Calculated properties

compound & space group & case & method & remark & result & experimental value \\
\hline
AuCu3-type YSn$_3$ & Pm$\bar{3}$m, cubic & - & revTPSS & - & density of states within about 0.4 eV of the Fermi level 0.511 states/eV per atom & - \\
Bi2 Se1 Te2 & R$\bar{3}$m, rhombohedral & - & HSE06 & - & calculated widest gap near the Fermi level 0.495 eV; calculated gap between filled and empty levels 0.495 eV & band gap 0.3 eV \\
ZrTiSi4 & F222 & - & LDA & - & density of states within about 0.4 eV of the Fermi level 0.357 states/eV per atom & - \\
Al1 K1 Mo2 O8 & P$\bar{3}$m1, trigonal & - & PBE & - & volume 16.6 Å³ per atom & - \\
L10 CoNi & P4/mmm, tetragonal & (110) surface plane, 6.9 Å film & PBEsol & - & net moment 1.23 μB per atom & - \\
CrSe2 & P63/mmc & neutral B interstitial, under +1% of biaxial strain in the (0001) plane, 24-atom cell, Se-rich & LDA & doubtful: it includes the strain energy of another functional's geometry & defect formation energy 1.56 eV & - \\
Cd3 S1 Se1 Te1 & Cm, monoclinic & (010) surface plane, 8.8 Å film & PBE & - & mean distance to the nearest neighbour 2.595 Å; distance between the film's outermost nuclei 7.475 Å; shortest distance between two atoms 2.500 Å & - \\
D019 Mg$_3$Sn & - & (0001) surface plane, 5.2 Å film & r2SCAN & doubtful & density of states within about 0.2 eV of the Fermi level 0.521 states/eV per atom & - \\